Relaxed structures from a DFT study of Mg on Si's site at the Si core of the basal 90° Shockley partial in SiC (P63mc)

They can include metastable forms and reference structures, such as a clean host or a free molecule. Learned potentials proposed many of the starting structures, and made any amorphous part.

The defect in the dipole's cell (C448MgSi447, charge -2), relaxed in r2SCAN:
896
Lattice="19.5304 -20.1947 -1.4829 17.7455 20.1947 1.5496 0 0 12.3107" pbc="T T T"
C 7.014 -2.98 -0.083
Si 5.335 -2.254 -0.103
C 19.112 -17.969 -0.036
Si 20.904 -17.346 -0.036
C 20.988 -15.451 -0.011
C 15.701 -15.412 -0.016
Si 17.468 -14.798 -0.009
Si 22.778 -14.827 -0.004
C 17.503 -12.904 0.013
C 22.815 -12.922 0.023
Si 15.737 -12.277 0.014
Si 21.042 -12.287 0.021
Si 26.389 -12.309 0.048
C 10.427 -10.416 0.024
C 15.735 -10.396 0.034
C 21.049 -10.393 0.041
Si 13.961 -9.781 0.034
Si 19.27 -9.761 0.042
C 8.646 -7.953 0.006
Si 10.418 -7.359 0.038
C 31.818 -5.329 0.019
Si 6.934 -4.854 -0.032
Si 28.152 -4.533 0.02
C 33.783 -2.808 -0.031
Si 31.995 -2.162 -0.001
C 26.397 -10.396 0.054
Si 24.617 -9.746 0.051
C 13.938 -7.901 0.052
C 19.244 -7.865 0.062
C 24.607 -7.836 0.067
C 29.97 -7.821 0.056
Si 15.693 -7.26 0.062
Si 21.018 -7.232 0.068
Si 26.393 -7.17 0.071
C 10.41 -5.509 0.063
C 15.639 -5.376 0.087
C 20.957 -5.342 0.089
C 26.361 -5.269 0.084
Si 12.137 -4.82 0.086
Si 17.388 -4.729 0.093
Si 22.73 -4.694 0.097
C 12.082 -2.935 0.134
C 17.271 -2.836 0.117
C 22.605 -2.802 0.127
Si 15.479 -2.22 0.127
Si 20.789 -2.191 0.122
Si 26.227 -2.107 0.105
C 20.571 -0.305 0.141
Si 18.77 0.32 0.131
Si 10.32 -2.408 0.158
C 15.252 -0.334 0.155
Si 13.427 0.279 0.2
Si 24.055 0.356 0.195
C 25.835 -0.235 0.296
C 9.898 -0.574 0.454
C 8.311 -0.559 1.101
C 29.693 -0.045 1.275
C 4.442 -2.877 1.448
Si 7.891 -2.392 1.442
Si 2.717 -2.214 1.45
C 2.938 -0.318 1.41
Si 4.762 0.293 1.364
Si 31.431 0.408 1.412
C 4.942 2.184 1.429
Si 6.779 2.769 1.439
Si 18.249 -17.334 1.505
C 23.66 -15.471 1.531
C 18.334 -15.439 1.526
Si 14.834 -14.778 1.526
Si 20.112 -14.813 1.532
C 14.858 -12.892 1.549
Si 7.765 -7.353 1.539
C 7.779 -5.496 1.522
C 31.217 -2.815 1.527
Si 34.679 -2.188 1.524
Mg 29.186 -2.1 1.525
C 34.895 -0.29 1.487
Si 36.688 0.332 1.498
C 31.617 2.307 1.495
Si 33.372 2.893 1.509
Si 28.173 3.014 1.522
C 6.822 4.677 1.495
C 28.178 4.871 1.54
Si 29.948 5.448 1.538
Si 10.427 10.45 1.547
C 15.8 12.31 1.531
C 21.1 12.282 1.534
Si 17.582 12.933 1.528
Si 22.87 12.885 1.535
Si 12.239 12.982 1.527
C 17.647 14.825 1.505
C 22.91 14.762 1.511
Si 14.096 15.496 1.5
Si 19.435 15.452 1.5
C 19.564 17.349 1.468
Si 17.818 17.995 1.467
C 20.152 -12.913 1.556
C 25.489 -12.945 1.578
Si 13.091 -12.275 1.551
Si 18.384 -12.283 1.556
Si 23.712 -12.294 1.568
C 13.087 -10.406 1.568
C 18.387 -10.394 1.577
C 23.722 -10.393 1.585
Si 11.312 -9.809 1.566
Si 16.612 -9.766 1.577
Si 21.94 -9.755 1.585
Si 27.291 -9.737 1.596
C 11.3 -7.946 1.577
C 16.584 -7.876 1.598
C 21.919 -7.854 1.604
C 27.293 -7.816 1.604
Si 13.051 -7.3 1.593
Si 18.348 -7.244 1.604
Si 23.701 -7.21 1.609
Si 29.077 -7.133 1.592
C 13.016 -5.425 1.621
C 18.287 -5.357 1.627
C 23.649 -5.316 1.63
C 29.086 -5.204 1.581
Si 9.541 -4.919 1.603
Si 14.749 -4.753 1.631
Si 20.048 -4.715 1.633
Si 25.438 -4.649 1.634
Si 30.951 -4.624 1.562
C 10.511 2.085 1.65
C 21.248 2.226 1.647
C 26.436 2.376 1.636
Si 12.304 2.771 1.649
Si 17.702 2.836 1.642
Si 22.992 2.868 1.645
C 12.237 4.673 1.606
C 17.614 4.725 1.613
C 22.921 4.757 1.611
Si 8.628 5.291 1.562
Si 14.021 5.334 1.605
Si 19.38 5.363 1.608
Si 24.667 5.423 1.596
C 8.636 7.221 1.557
C 13.991 7.24 1.58
C 19.339 7.256 1.584
C 24.642 7.297 1.577
C 29.954 7.322 1.558
Si 12.203 7.87 1.571
Si 17.558 7.88 1.58
Si 22.87 7.89 1.579
Si 28.179 7.917 1.562
C 12.205 9.779 1.552
C 17.55 9.77 1.558
C 22.856 9.764 1.563
Si 15.774 10.41 1.552
Si 21.088 10.395 1.557
Si 26.396 10.377 1.566
C 9.558 -3.088 1.667
C 14.648 -2.86 1.663
C 19.924 -2.823 1.658
C 25.334 -2.754 1.671
Si 12.866 -2.261 1.683
Si 18.122 -2.203 1.658
Si 23.491 -2.166 1.67
C 17.916 -0.317 1.672
C 23.216 -0.284 1.722
Si 16.106 0.308 1.684
Si 21.423 0.332 1.684
C 15.937 2.201 1.652
C 12.576 -0.378 1.766
Si 10.705 0.186 1.893
Si 26.645 0.512 1.877
Si 7.493 0.207 2.748
Si 28.871 0.535 2.761
C 5.624 -0.36 2.875
C 19.111 -17.969 3.042
Si 20.904 -17.346 3.042
Si 6.934 -4.854 3.046
C 7.014 -2.98 2.994
Si 5.335 -2.254 2.974
Si 31.997 -2.161 3.033
C 32.259 -0.257 2.972
Si 2.077 0.32 2.958
Si 34.04 0.347 3.02
C 7.687 2.105 2.968
C 2.247 2.213 2.981
C 34.217 2.243 3.047
C 29.006 2.403 3.049
Si 4.058 2.826 2.976
Si 30.768 2.939 3.038
Si 5.932 5.335 3.035
C 14.977 14.845 3.046
C 20.291 14.806 3.045
Si 22.07 15.421 3.041
Si 16.776 15.468 3.04
C 16.912 17.364 3.014
C 20.988 -15.451 3.067
C 15.691 -15.424 3.062
Si 17.463 -14.804 3.068
Si 22.778 -14.827 3.075
C 17.5 -12.908 3.091
C 22.815 -12.923 3.102
Si 15.736 -12.278 3.092
Si 21.042 -12.287 3.099
Si 26.389 -12.309 3.125
C 10.427 -10.417 3.102
C 15.735 -10.397 3.111
C 21.049 -10.393 3.119
C 26.397 -10.396 3.131
Si 13.961 -9.781 3.111
Si 19.27 -9.761 3.12
Si 24.616 -9.747 3.129
C 8.646 -7.953 3.083
C 13.938 -7.901 3.13
C 19.244 -7.865 3.14
C 24.605 -7.839 3.145
C 29.97 -7.821 3.13
Si 10.418 -7.359 3.116
Si 15.693 -7.26 3.139
Si 21.018 -7.232 3.146
Si 26.39 -7.175 3.145
C 10.41 -5.509 3.14
C 31.818 -5.327 3.113
Si 28.146 -4.549 3.138
C 33.784 -2.806 3.093
Si 9.545 2.695 3.14
C 9.529 4.627 3.12
C 25.547 4.826 3.135
C 30.814 4.821 3.072
Si 11.321 5.3 3.135
Si 16.71 5.353 3.146
Si 22.033 5.376 3.145
Si 27.302 5.461 3.09
C 11.31 7.221 3.112
C 16.671 7.251 3.122
C 21.995 7.265 3.122
C 27.294 7.326 3.1
Si 9.53 7.872 3.096
Si 14.884 7.875 3.116
Si 20.22 7.881 3.119
Si 25.52 7.907 3.112
C 9.535 9.79 3.085
C 14.882 9.772 3.094
C 20.207 9.766 3.099
C 25.51 9.771 3.106
Si 13.103 10.423 3.088
Si 18.437 10.404 3.093
Si 23.737 10.382 3.099
C 13.127 12.328 3.071
C 18.458 12.299 3.07
C 23.739 12.257 3.08
Si 20.233 12.918 3.069
Si 14.915 12.952 3.066
C 15.639 -5.376 3.165
C 20.957 -5.342 3.168
C 26.357 -5.278 3.163
Si 12.137 -4.82 3.163
Si 17.388 -4.729 3.17
Si 22.73 -4.694 3.175
C 12.082 -2.935 3.212
C 17.271 -2.836 3.195
C 22.607 -2.802 3.206
Si 10.32 -2.408 3.235
Si 15.479 -2.22 3.204
Si 20.79 -2.191 3.199
Si 26.221 -2.113 3.242
C 15.252 -0.334 3.232
C 20.571 -0.306 3.218
Si 18.77 0.32 3.209
C 13.245 2.171 3.201
C 18.604 2.214 3.185
C 23.868 2.254 3.191
Si 15.019 2.818 3.185
Si 20.359 2.847 3.18
Si 25.578 2.956 3.17
C 14.935 4.71 3.15
C 20.275 4.735 3.152
C 28.013 -2.683 3.255
Si 13.427 0.279 3.278
Si 24.058 0.358 3.274
C 25.845 -0.232 3.382
C 9.898 -0.574 3.531
C 8.311 -0.559 4.179
C 29.62 -0.204 4.37
Si 4.762 0.293 4.442
C 4.443 -2.877 4.526
Si 7.891 -2.392 4.52
Si 2.718 -2.215 4.528
C 2.938 -0.318 4.488
Si 31.41 0.37 4.489
C 4.942 2.184 4.507
Si 6.78 2.769 4.516
C 19.564 17.349 4.547
Si 17.818 17.995 4.548
C 18.017 19.892 4.52
Si 18.245 -17.336 4.582
C 23.66 -15.472 4.609
C 18.331 -15.442 4.604
Si 14.832 -14.781 4.604
Si 20.111 -14.814 4.609
C 14.857 -12.895 4.627
C 20.151 -12.914 4.633
Si 13.09 -12.275 4.628
Si 18.382 -12.285 4.634
Si 23.712 -12.294 4.647
C 13.087 -10.406 4.646
Si 11.312 -9.809 4.643
Si 7.765 -7.353 4.616
C 7.779 -5.496 4.599
Si 30.918 -4.657 4.635
C 30.994 -2.761 4.598
Si 34.688 -2.185 4.608
Si 29.163 -2.071 4.572
C 34.895 -0.288 4.568
Si 36.688 0.332 4.578
C 31.589 2.272 4.572
Si 33.359 2.876 4.585
Si 28.17 3.017 4.598
C 6.822 4.677 4.573
C 28.177 4.872 4.62
Si 8.627 5.291 4.64
Si 29.948 5.447 4.615
C 8.636 7.22 4.634
C 29.953 7.32 4.637
Si 12.203 7.87 4.649
Si 28.179 7.917 4.64
C 12.205 9.779 4.63
C 17.55 9.77 4.635
C 22.855 9.764 4.64
Si 10.427 10.45 4.622
Si 15.774 10.41 4.629
Si 21.088 10.395 4.634
Si 26.396 10.377 4.643
C 15.8 12.31 4.608
C 21.1 12.282 4.612
Si 17.582 12.934 4.605
Si 22.87 12.885 4.613
Si 12.24 12.982 4.609
C 17.647 14.825 4.583
C 22.91 14.762 4.589
Si 14.097 15.497 4.584
Si 19.435 15.452 4.578
C 25.489 -12.945 4.656
C 18.386 -10.395 4.654
C 23.722 -10.392 4.664
Si 16.611 -9.767 4.655
Si 21.94 -9.755 4.663
Si 27.29 -9.741 4.674
C 11.3 -7.946 4.655
C 16.584 -7.876 4.675
C 21.92 -7.854 4.682
C 27.292 -7.82 4.682
Si 13.051 -7.3 4.671
Si 18.348 -7.244 4.682
Si 23.702 -7.21 4.686
Si 29.079 -7.162 4.67
C 13.015 -5.425 4.698
C 18.287 -5.357 4.705
C 23.65 -5.316 4.71
C 29.09 -5.248 4.663
Si 9.541 -4.919 4.68
Si 14.749 -4.753 4.708
Si 20.048 -4.715 4.711
Si 25.433 -4.643 4.711
C 9.558 -3.088 4.745
C 14.647 -2.86 4.741
C 19.924 -2.822 4.735
Si 18.122 -2.203 4.735
C 17.916 -0.317 4.749
C 10.511 2.085 4.727
C 15.937 2.201 4.729
C 21.248 2.227 4.725
C 26.433 2.385 4.716
Si 12.304 2.771 4.726
Si 17.702 2.836 4.719
Si 22.991 2.869 4.722
C 12.237 4.673 4.683
C 17.614 4.725 4.69
C 22.921 4.757 4.688
Si 14.021 5.334 4.682
Si 19.38 5.363 4.685
Si 24.666 5.423 4.672
C 13.991 7.24 4.658
C 19.339 7.256 4.661
C 24.642 7.297 4.655
Si 17.558 7.88 4.657
Si 22.869 7.89 4.657
C 25.299 -2.75 4.77
Si 12.866 -2.261 4.76
Si 23.472 -2.164 4.757
C 12.576 -0.378 4.843
C 23.212 -0.281 4.8
Si 16.105 0.308 4.762
Si 21.42 0.334 4.761
Si 10.705 0.186 4.971
Si 26.629 0.533 4.957
Si 7.494 0.207 5.826
Si 28.839 0.538 5.872
C 5.625 -0.36 5.952
Si 2.077 0.32 6.036
C 7.688 2.105 6.046
C 19.108 -17.97 6.119
Si 20.903 -17.347 6.119
C 20.986 -15.452 6.144
C 15.691 -15.425 6.14
Si 17.462 -14.804 6.146
Si 6.935 -4.854 6.123
C 7.015 -2.981 6.072
C 33.741 -2.81 6.147
Si 5.337 -2.254 6.052
Si 31.958 -2.154 6.123
C 32.242 -0.264 6.051
Si 34.036 0.345 6.096
C 2.247 2.213 6.059
C 34.209 2.239 6.124
C 29.01 2.393 6.117
Si 4.058 2.826 6.054
Si 30.768 2.935 6.117
C 30.813 4.816 6.148
Si 5.931 5.335 6.113
C 18.458 12.298 6.148
Si 14.918 12.948 6.145
Si 20.233 12.917 6.146
C 14.981 14.84 6.125
C 20.292 14.806 6.122
Si 22.071 15.421 6.119
Si 16.779 15.467 6.12
C 16.917 17.363 6.1
Si 22.777 -14.827 6.152
C 17.499 -12.909 6.168
C 22.815 -12.923 6.179
Si 15.735 -12.279 6.169
Si 21.041 -12.287 6.177
Si 26.389 -12.31 6.203
C 10.428 -10.416 6.179
C 15.734 -10.397 6.189
C 21.049 -10.393 6.197
C 26.397 -10.396 6.209
Si 13.961 -9.781 6.189
Si 19.27 -9.761 6.197
Si 24.618 -9.745 6.206
C 8.646 -7.953 6.161
C 13.938 -7.901 6.208
C 19.244 -7.865 6.218
C 24.611 -7.831 6.222
C 29.973 -7.828 6.211
Si 10.418 -7.359 6.194
Si 15.693 -7.26 6.217
Si 21.018 -7.231 6.224
Si 26.398 -7.17 6.223
C 10.41 -5.509 6.218
C 15.639 -5.376 6.242
C 20.957 -5.342 6.246
C 26.377 -5.255 6.239
C 31.814 -5.317 6.184
Si 12.137 -4.82 6.241
Si 17.387 -4.729 6.248
Si 28.181 -4.566 6.194
C 28.168 -2.598 6.189
Si 9.545 2.695 6.218
C 9.529 4.627 6.197
C 14.935 4.71 6.228
C 20.275 4.735 6.229
C 25.545 4.829 6.213
Si 11.321 5.3 6.212
Si 16.71 5.353 6.224
Si 22.032 5.377 6.223
Si 27.301 5.463 6.167
C 11.31 7.221 6.19
C 16.671 7.251 6.199
C 21.995 7.265 6.199
C 27.293 7.327 6.177
Si 9.53 7.872 6.173
Si 14.884 7.875 6.193
Si 20.22 7.881 6.197
Si 25.519 7.908 6.19
C 9.536 9.79 6.162
C 14.882 9.771 6.172
C 20.207 9.765 6.176
C 25.51 9.771 6.183
Si 13.103 10.42 6.166
Si 18.437 10.404 6.17
Si 23.737 10.383 6.176
C 13.128 12.325 6.151
C 23.739 12.257 6.157
Si 22.729 -4.693 6.254
C 12.082 -2.935 6.289
C 17.269 -2.836 6.272
C 22.597 -2.801 6.289
Si 10.32 -2.408 6.313
Si 15.478 -2.22 6.282
Si 20.783 -2.19 6.28
Si 26.219 -2.083 6.291
C 15.252 -0.334 6.309
C 20.57 -0.305 6.296
Si 18.769 0.321 6.287
C 13.245 2.171 6.278
C 18.603 2.214 6.262
C 23.866 2.257 6.269
Si 15.019 2.818 6.263
Si 20.359 2.848 6.258
Si 25.574 2.962 6.251
Si 13.427 0.279 6.355
Si 24.05 0.362 6.352
C 25.839 -0.221 6.458
C 9.898 -0.574 6.609
C 8.311 -0.559 7.257
C 29.625 -0.192 7.456
Si 4.763 0.293 7.519
C 4.445 -2.877 7.603
Si 7.891 -2.392 7.598
Si 2.721 -2.215 7.605
C 2.94 -0.319 7.565
C 34.887 -0.291 7.642
Si 31.413 0.379 7.578
C 4.943 2.183 7.584
Si 6.78 2.769 7.594
C 19.566 17.348 7.627
Si 17.82 17.995 7.628
C 18.017 19.892 7.599
Si 18.246 -17.336 7.66
C 23.66 -15.472 7.686
C 18.331 -15.441 7.681
Si 14.832 -14.78 7.683
Si 20.111 -14.814 7.687
C 14.857 -12.894 7.705
C 20.151 -12.914 7.711
C 25.489 -12.945 7.734
Si 13.09 -12.275 7.705
Si 18.382 -12.285 7.711
Si 23.713 -12.293 7.724
C 13.086 -10.406 7.723
C 18.386 -10.395 7.731
C 23.723 -10.39 7.741
Si 11.312 -9.809 7.721
Si 16.611 -9.766 7.732
Si 21.941 -9.754 7.74
C 11.3 -7.946 7.733
Si 7.765 -7.353 7.694
Si 13.051 -7.3 7.749
Si 29.08 -7.163 7.748
C 7.779 -5.496 7.677
C 29.091 -5.237 7.736
Si 30.922 -4.655 7.72
C 31.002 -2.758 7.686
Si 34.667 -2.187 7.68
Si 29.203 -2.05 7.663
Si 36.686 0.331 7.654
C 31.589 2.274 7.651
Si 33.36 2.877 7.665
Si 28.169 3.014 7.676
C 6.822 4.677 7.65
C 28.178 4.869 7.694
Si 8.628 5.291 7.717
Si 29.948 5.446 7.693
C 8.636 7.22 7.712
C 13.992 7.239 7.735
C 19.339 7.256 7.739
C 24.641 7.299 7.732
C 29.953 7.319 7.714
Si 12.203 7.868 7.727
Si 17.558 7.879 7.735
Si 22.869 7.89 7.735
Si 28.179 7.919 7.716
C 12.206 9.777 7.708
C 17.55 9.77 7.713
C 22.855 9.764 7.718
Si 10.428 10.444 7.701
Si 15.775 10.409 7.707
Si 21.088 10.395 7.712
Si 26.396 10.377 7.721
C 15.802 12.309 7.687
C 21.1 12.281 7.689
Si 17.583 12.932 7.684
Si 22.87 12.885 7.69
Si 12.24 12.98 7.685
C 17.649 14.823 7.662
C 22.91 14.762 7.666
Si 14.097 15.488 7.657
Si 19.436 15.451 7.657
Si 27.29 -9.741 7.752
C 16.583 -7.876 7.752
C 21.923 -7.852 7.759
C 27.293 -7.817 7.759
Si 18.347 -7.244 7.759
Si 23.704 -7.207 7.765
C 13.015 -5.425 7.776
C 18.286 -5.357 7.782
C 23.656 -5.311 7.785
Si 9.541 -4.919 7.758
Si 14.749 -4.753 7.786
Si 20.046 -4.715 7.789
Si 25.443 -4.641 7.79
C 9.558 -3.088 7.823
C 14.648 -2.86 7.819
C 19.917 -2.823 7.812
C 25.337 -2.745 7.828
Si 12.866 -2.261 7.838
Si 18.118 -2.203 7.813
Si 23.479 -2.161 7.827
C 17.914 -0.317 7.827
Si 16.105 0.308 7.839
Si 21.419 0.334 7.839
C 10.511 2.085 7.805
C 15.936 2.201 7.807
C 21.247 2.227 7.802
C 26.431 2.387 7.793
Si 12.304 2.771 7.804
Si 17.701 2.836 7.797
Si 22.99 2.87 7.801
C 12.237 4.672 7.761
C 17.614 4.725 7.768
C 22.92 4.758 7.766
Si 14.021 5.333 7.76
Si 19.38 5.363 7.763
Si 24.665 5.425 7.75
C 12.576 -0.378 7.921
C 23.215 -0.28 7.878
Si 10.705 0.186 8.048
Si 26.629 0.536 8.04
Si 7.494 0.207 8.904
C 5.625 -0.36 9.03
Si 28.839 0.543 8.966
C 7.015 -2.981 9.15
Si 5.337 -2.254 9.13
C 32.243 -0.264 9.131
Si 2.078 0.32 9.112
C 7.688 2.105 9.124
C 2.247 2.213 9.136
Si 4.058 2.826 9.131
C 19.112 -17.969 9.195
Si 20.904 -17.346 9.196
C 20.988 -15.451 9.221
C 15.692 -15.424 9.218
Si 17.463 -14.804 9.224
Si 22.778 -14.827 9.229
C 17.5 -12.908 9.246
Si 15.736 -12.277 9.247
C 8.646 -7.953 9.239
Si 6.935 -4.854 9.201
C 33.741 -2.81 9.226
C 28.174 -2.595 9.213
Si 31.958 -2.153 9.222
Si 34.037 0.345 9.177
C 34.21 2.24 9.201
C 29.009 2.398 9.193
Si 30.768 2.937 9.2
C 30.813 4.817 9.226
Si 5.931 5.335 9.19
Si 27.299 5.466 9.242
C 9.536 9.788 9.241
C 14.882 9.771 9.25
Si 13.103 10.421 9.244
Si 18.437 10.403 9.248
C 13.128 12.328 9.227
C 18.459 12.297 9.226
C 23.738 12.257 9.235
Si 14.918 12.948 9.222
Si 20.234 12.917 9.224
C 14.979 14.841 9.201
C 20.293 14.805 9.2
Si 22.072 15.421 9.196
Si 16.778 15.466 9.196
C 16.902 17.364 9.169
C 22.815 -12.922 9.256
Si 21.042 -12.287 9.254
Si 26.389 -12.31 9.28
C 10.427 -10.416 9.257
C 15.734 -10.396 9.266
C 21.05 -10.392 9.274
C 26.398 -10.396 9.287
Si 13.961 -9.781 9.266
Si 19.27 -9.761 9.274
Si 24.618 -9.744 9.284
C 13.938 -7.901 9.285
C 19.244 -7.865 9.294
C 24.611 -7.83 9.3
C 29.973 -7.827 9.287
Si 10.418 -7.359 9.271
Si 15.693 -7.26 9.295
Si 21.018 -7.231 9.301
Si 26.399 -7.168 9.304
C 10.41 -5.509 9.296
C 15.639 -5.376 9.32
C 20.957 -5.342 9.322
C 26.378 -5.253 9.318
C 31.814 -5.315 9.261
Si 12.137 -4.82 9.319
Si 17.387 -4.729 9.326
Si 22.729 -4.693 9.33
Si 28.183 -4.562 9.276
C 18.603 2.214 9.34
C 23.866 2.257 9.346
Si 9.545 2.695 9.295
Si 15.019 2.818 9.341
Si 20.358 2.848 9.336
Si 25.574 2.962 9.331
C 9.529 4.627 9.275
C 14.935 4.709 9.306
C 20.275 4.736 9.307
C 25.544 4.83 9.289
Si 11.321 5.299 9.29
Si 16.71 5.353 9.301
Si 22.032 5.377 9.301
C 11.31 7.22 9.267
C 16.671 7.251 9.277
C 21.995 7.265 9.277
C 27.292 7.33 9.252
Si 9.53 7.87 9.252
Si 14.884 7.875 9.271
Si 20.22 7.881 9.275
Si 25.518 7.909 9.267
C 20.207 9.765 9.254
C 25.509 9.772 9.261
Si 23.737 10.383 9.254
C 12.082 -2.935 9.367
C 17.269 -2.836 9.351
C 22.595 -2.802 9.354
Si 10.32 -2.408 9.391
Si 15.478 -2.22 9.36
Si 20.782 -2.19 9.351
Si 26.221 -2.082 9.373
C 15.252 -0.334 9.388
C 20.568 -0.305 9.373
Si 13.427 0.279 9.433
Si 18.768 0.321 9.364
Si 24.053 0.362 9.433
C 13.245 2.171 9.356
C 25.844 -0.22 9.539
C 9.898 -0.574 9.687
C 8.311 -0.559 10.335
C 29.617 -0.194 10.536
C 2.938 -0.318 10.643
Si 4.762 0.293 10.597
Si 18.249 -17.334 10.737
C 4.443 -2.877 10.68
Si 7.891 -2.392 10.676
Si 2.718 -2.215 10.682
C 34.899 -0.289 10.714
Si 36.69 0.332 10.729
Si 31.412 0.372 10.665
C 4.942 2.183 10.662
C 31.59 2.274 10.73
Si 6.78 2.769 10.672
Si 33.361 2.877 10.745
C 6.822 4.677 10.728
C 17.649 14.823 10.737
C 22.91 14.762 10.745
Si 14.097 15.488 10.737
Si 19.436 15.451 10.733
C 19.566 17.348 10.699
Si 17.82 17.994 10.699
C 18.018 19.892 10.672
C 23.66 -15.471 10.764
C 18.334 -15.439 10.759
Si 14.835 -14.775 10.761
Si 20.112 -14.813 10.764
C 14.858 -12.89 10.782
C 20.152 -12.913 10.788
C 25.489 -12.945 10.811
Si 13.091 -12.274 10.784
Si 18.384 -12.283 10.789
Si 23.712 -12.293 10.801
C 13.086 -10.405 10.801
C 18.387 -10.394 10.808
C 23.723 -10.391 10.817
Si 11.311 -9.809 10.799
Si 16.612 -9.766 10.809
Si 21.94 -9.755 10.817
Si 27.29 -9.739 10.83
C 11.299 -7.946 10.81
C 16.583 -7.876 10.83
C 21.921 -7.854 10.836
C 27.293 -7.818 10.837
Si 7.765 -7.353 10.772
Si 13.051 -7.3 10.826
Si 18.348 -7.244 10.837
Si 23.702 -7.208 10.843
Si 29.079 -7.158 10.826
C 7.779 -5.496 10.755
C 29.092 -5.242 10.81
Si 9.541 -4.919 10.836
Si 30.919 -4.653 10.804
C 30.994 -2.756 10.774
Si 34.688 -2.186 10.752
Si 29.161 -2.062 10.757
Si 28.167 3.029 10.751
C 12.237 4.672 10.839
C 17.614 4.725 10.846
C 22.921 4.758 10.844
C 28.175 4.881 10.766
Si 8.627 5.291 10.795
Si 14.021 5.333 10.838
Si 19.38 5.362 10.841
Si 24.666 5.424 10.829
Si 29.948 5.45 10.77
C 8.636 7.22 10.79
C 13.992 7.239 10.813
C 19.339 7.256 10.817
C 24.642 7.298 10.81
C 29.954 7.323 10.79
Si 12.203 7.868 10.804
Si 17.558 7.879 10.813
Si 22.869 7.89 10.813
Si 28.178 7.918 10.794
C 12.206 9.777 10.785
C 17.551 9.769 10.791
C 22.856 9.764 10.796
Si 10.428 10.445 10.779
Si 15.775 10.409 10.785
Si 21.088 10.394 10.79
Si 26.396 10.377 10.799
C 15.802 12.308 10.763
C 21.1 12.281 10.767
Si 17.583 12.932 10.76
Si 22.871 12.885 10.769
Si 12.24 12.981 10.764
C 13.015 -5.425 10.854
C 18.287 -5.356 10.86
C 23.65 -5.315 10.861
Si 14.749 -4.753 10.864
Si 20.048 -4.715 10.866
Si 25.434 -4.639 10.869
C 9.558 -3.088 10.901
C 14.647 -2.86 10.897
C 19.923 -2.822 10.89
C 25.294 -2.747 10.886
Si 12.866 -2.261 10.916
Si 18.121 -2.203 10.891
Si 23.469 -2.163 10.895
C 17.915 -0.317 10.905
Si 16.105 0.308 10.917
Si 21.419 0.334 10.916
C 10.511 2.085 10.883
C 15.937 2.201 10.885
C 21.247 2.228 10.88
C 26.433 2.388 10.869
Si 12.304 2.771 10.882
Si 17.702 2.836 10.875
Si 22.991 2.869 10.88
C 12.576 -0.378 10.999
C 23.209 -0.281 10.953
Si 10.705 0.186 11.126
Si 26.644 0.536 11.13
Si 7.493 0.207 11.981
C 28.017 -2.664 12.147
C 5.624 -0.36 12.108
Si 28.87 0.568 12.062
C 32.269 -0.262 12.203
Si 2.077 0.32 12.19
C 7.687 2.105 12.201
C 2.247 2.213 12.213
Si 4.058 2.826 12.209
C 16.917 17.363 12.239
Si 34.045 0.345 12.25
C 34.218 2.243 12.278
C 29.008 2.435 12.255
Si 30.771 2.948 12.278
C 30.816 4.827 12.303
Si 5.932 5.335 12.268
Si 27.302 5.462 12.322
C 11.31 7.221 12.345
C 27.294 7.327 12.332
Si 9.53 7.872 12.33
Si 14.884 7.875 12.349
Si 25.52 7.908 12.345
C 9.536 9.79 12.319
C 14.882 9.771 12.327
C 20.207 9.765 12.332
C 25.51 9.771 12.339
Si 13.103 10.42 12.321
Si 18.437 10.403 12.326
Si 23.737 10.383 12.332
C 13.128 12.325 12.302
C 18.458 12.298 12.304
C 23.739 12.257 12.313
Si 14.918 12.948 12.299
Si 20.233 12.917 12.302
C 14.981 14.84 12.276
C 20.292 14.806 12.278
Si 22.071 15.421 12.274
Si 16.779 15.467 12.272
C 13.245 2.171 12.434
C 18.604 2.214 12.418
C 23.867 2.254 12.423
Si 9.545 2.695 12.373
Si 15.019 2.818 12.418
Si 20.359 2.847 12.414
Si 25.577 2.958 12.409
C 9.529 4.627 12.353
C 14.935 4.71 12.383
C 20.275 4.735 12.385
C 25.546 4.827 12.368
Si 11.321 5.3 12.368
Si 16.71 5.353 12.379
Si 22.033 5.376 12.379
C 16.671 7.251 12.355
C 21.995 7.265 12.355
Si 20.22 7.881 12.352
C 18.017 19.892 13.751
